Simulation summary

Within HSE12, Cr5Ge3C in P63/mcm is found to have a near-Fermi-level density of states (DOS, window half-width ≈ 0.4 eV) of 0.196 states/eV per atom, a spin polarisation in the vicinity of the Fermi level of 16.89 % and a highest spin magnetic moment among all atomic sites of 3.644 Bohr magnetons.
InGaAl4N2P4 in Cm was studied in MACE-MPA-0 (machine-learned potential), where its V/N equals 17.7 A^3/atom.